Computed values

When TaVN2 (P3) is calculated with TPSS, the density of states within about 0.4 eV of the Fermi level is 0.306 states/eV per atom.